Computed values

optB88-vdW predicts that C5 Ta3 W2 in No. 12 (-4.5% biaxial strain parallel to (001)) has a density of electronic states g(E) within roughly 0.2 eV on either side of the Fermi level of 0.367 states/eV per atom.

PBEsol+D3(BJ) predicts that C1 In2 Te1 in No. 160 (+2% equibiaxial strain in (0001), other strain components zero) has a density of electronic states g(E) within roughly 0.2 eV on either side of the Fermi level of 0.018 states/eV per atom.

LAK predicts that hcp W has a density of electronic states g(E) within roughly 0.2 eV on either side of the Fermi level of 0.750 states/eV per atom.

LAK gives Fe2CoPtNi4 in Pmmm a density of electronic states g(E) within roughly 0.2 eV on either side of the Fermi level of 0.325 states/eV per atom, a spin polarization near the Fermi level of -24.95 % and a maximum spin magnetic moment on a single atom of 3.212 μB.

BLYP gives Cu1 N2 Ti1 Tl1 in No. 115 a density of electronic states g(E) within roughly 0.2 eV on either side of the Fermi level of 0.263 states/eV per atom.

PBE+D3(BJ) predicts that As1 Cl2 P2 Sb1 in No. 187 has a density of electronic states g(E) within roughly 0.2 eV on either side of the Fermi level of 0.554 states/eV per atom.

SCAN gives Al1 As1 B1 Sb1 in No. 160 a density of electronic states g(E) within roughly 0.2 eV on either side of the Fermi level of 0.304 states/eV per atom and an average Fermi velocity of 9.671 10⁵ m/s.

PBE predicts that C1 N1 Nb1 Ta1 in No. 123 (under uniaxial strain of +3% in the [001] direction) has a density of electronic states g(E) within roughly 0.2 eV on either side of the Fermi level of 0.400 states/eV per atom, an average Fermi velocity of 8.096 10⁵ m/s, a strain energy E$_{s}$ of 16.60 meV atom⁻¹ and a σ (uniaxial, tension positive) of 15.59 GPa.

PBE predicts that Si6 Ta2 V1 in No. 21 has a density of electronic states g(E) within roughly 0.2 eV on either side of the Fermi level of 0.424 states/eV per atom.

r2SCAN predicts that Zn2SmNd in Fm-3m has a density of electronic states g(E) within roughly 0.2 eV on either side of the Fermi level of 3.334 states/eV per atom, an average Fermi velocity of 0.926 10⁵ m/s, a spin polarization near the Fermi level of 83.12 % and a maximum spin magnetic moment on a single atom of 5.696 μB.

optB88-vdW predicts that Al1 Ca3 N3 in No. 123 has a density of electronic states g(E) within roughly 0.2 eV on either side of the Fermi level of 0.339 states/eV per atom.

PBE+SOC gives Cu2 La1 in No. 191 (under an applied pressure of 2 GPa) a density of electronic states g(E) within roughly 0.2 eV on either side of the Fermi level of 0.644 states/eV per atom and an average Fermi velocity of 5.149 10⁵ m/s.